Calculated properties

1. Sr6Sn2O in P21/c, neutral Sr vacancy (site 3 of 3), 36-atom cell, from the pure elements: PET-OMat-S (machine-learned potential) E_form 0.7 eV
2. V4MnIr5 in P4/mmm, substitutional tantalum impurity at the vanadium site (Ta_V) (site 2 of 2), with 12.5% tantalum: GAM (remark: doubtful) cell spin magnetic moment 8.914 μB, maximum local spin moment 3.869 μB
3. ScRhTe in F-43m, substitutional iridium impurity at the rhodium site (Ir_Rh), 1-in-8 replacement: HISS calculated maximum bandgap in the neighbourhood of the Fermi energy 1.127 eV, calculated energy gap between occupied and unoccupied states 1.127 eV
4. Ti6MnP2 in P-62m: PET-OMat-S (machine-learned potential) Hill shear modulus 70.48 GPa, Young's modulus E in the Hill approximation 182.3 GPa, C11 239.9 GPa, C12 95.74 GPa, C13 115.2 GPa, C33 191.9 GPa
5. (101) TiNb2Ga4 surface in I4/mmm, 12.6 Å thick layer: optB88-vdW (remark: doubtful: it includes the strain energy of another functional's geometry) surface energy per unit area 1.6 J/m²
6. Ti6NO in R-3, substitutional carbon impurity at the oxygen site (C_O), 1-in-4 replacement: HISS mean density of states in a window of roughly ±0.4 eV centred on EF 0.372 states/eV per atom
7. ZnSnO3 in R32, neutral H interstitial, 40-atom cell, from the pure elements: N12 (remark: doubtful: it includes the strain energy of another functional's geometry) E_form 1.0 eV
8. avogadrite (potassium tetrafluoroborate) in Pnma, (100) face, 13.0 Å thick layer: HSE06 mean nearest-neighbour distance 1.616 Å, vertical distance between the film's topmost and bottommost nuclei 11.94 Å, smallest interatomic separation 1.384 Å
9. Ti4IrCu, (110) film, about 8 Å thick, with Ag for the outermost Cu: r2SCAN mean density of states in a window of roughly ±0.2 eV centred on EF 0.832 states/eV per atom, spin polarization ratio near the Fermi energy 9.64 %, maximum local spin moment 1.115 μB
10. (110) MgLaCuZn surface in F-43m, 7.3 Å thick layer: r2SCAN mean density of states in a window of roughly ±0.2 eV centred on EF 0.814 states/eV per atom
11. MnIr7 in I4/mmm, neutral Ir vacancy (site 3 of 3), 32-atom cell, Ir-rich: PBEsol E_form 2.1 eV
12. (110) TaV2Ru surface in F-43m, 8.6 Å thick layer: r2SCAN+SOC (remark: doubtful: it includes the strain energy of another functional's geometry) surface energy per unit area 2.9 J/m²
13. InGaNAs in Cm, substitutional phosphorus impurity at the nitrogen site (P_N) (next to 1 Ga and 3 In), 1-in-8 replacement: r2SCAN mean density of states in a window of roughly ±0.4 eV centred on EF 0.118 states/eV per atom
14. Hf5Ir3 in P63/mcm, Zr substituting for Hf (8-fold site), 1 in 20: MACE-MPA-0 (machine-learned potential) substitutional energy 0.2 eV
15. (100) Rb2NiH4 surface in I4/mmm, 8.8 Å thick layer: HSE06 vertical distance between the film's topmost and bottommost nuclei 7.921 Å, smallest interatomic separation 1.519 Å
16. (110) HfTiTaPd surface in P4mm, 9.1 Å thick layer: PBEsol surface energy per unit area 2.2 J/m²
17. (100) CsClF2 surface in C2/m, 12.5 Å thick layer: HISS+SOC calculated smallest direct gap 6.705 eV
18. SC16 GaAs, Br substituting for As, 1 in 16: r2SCAN0 calculated maximum bandgap in the neighbourhood of the Fermi energy 1.267 eV, calculated energy gap between occupied and unoccupied states 1.267 eV; vs experimental value: undoped GaAs (F-43m): band gap = 1.42 eV (298 K, direct)
19. (010) MgNi5 surface in Cmmm, 10.7 Å thick layer: r2SCAN surface energy per unit area 2.5 J/m²
20. (100) SrNi4In2 surface in I4/mcm, 7.8 Å thick layer: PBEsol work function 4.3 eV
21. Hf4ZrS8Te2, substitutional phosphorus impurity at the sulfur site (P_S) (site 2 of 4) in a sheet, 1-in-24 replacement: r2SCAN calculated maximum bandgap in the neighbourhood of the Fermi energy 0.297 eV, calculated energy gap between occupied and unoccupied states 0.000 eV
22. Au2Zn2In in I4/mmm, substitutional lead impurity at the indium site (Pb_In), 1-in-5 replacement: rMS-RPBEl mean density of states in a window of roughly ±0.4 eV centred on EF 0.306 states/eV per atom
23. Ti5GeSb2 in C2/c, substitutional indium impurity at the germanium site (In_Ge), 1-in-4 replacement: SG4 (remark: doubtful: it includes the strain energy of another functional's geometry) substitutional energy 1.9 eV
24. Fr2PdSb in Amm2: r2SCAN-L mean density of states in a window of roughly ±0.4 eV centred on EF 0.659 states/eV per atom